formula & space group & theory & remark & E$_{form}$ [eV/atom] & expt. \\
\hline
As4 Bi1 Ga3 In2 & #119 & SCAN+rVV10 & - & -0.22 & - \\
Cd1 Na1 P1 & #216 & r²SCAN & - & -0.42 & - \\
Cu4 Li1 Y1 & #216 & PBEsol & - & -0.19 & - \\
Al6 Ba2 Bi1 Sb1 & #38 & r²SCAN & - & -0.28 & - \\
O6 Sb1 Sc1 Zn2 & #146 & r²SCAN+rVV10 & - & -2.24 & - \\
C6 Hf1 Si5 & #146 & r²SCAN & - & -0.26 & - \\
F6 Sn1 Sr1 & #225 & PBEsol & - & -3.09 & - \\
Hf1 Si1 & #63 & vdW-DF3-opt2 & doubtful: it includes the strain energy of another functional's geometry & -0.80 & Hf1 Si1 (Pnma): formation enthalpy -142 kJ/mol (298 K) \\
ordered LiMg$_{0.5}$Zn$_{0.5}$H$_{3}$ & #146 & r²SCAN+D3(BJ) & - & -0.23 & - \\
Br1 Ca2 H2 I1 & #99 & r²SCAN & - & -1.48 & - \\
Ni1 Ru1 Si2 & #8 & HSE06 & doubtful: it includes the strain energy of another functional's geometry & -0.63 & - \\
Al2 Cs2 P2 S1 & #12 & TM & - & -0.84 & - \\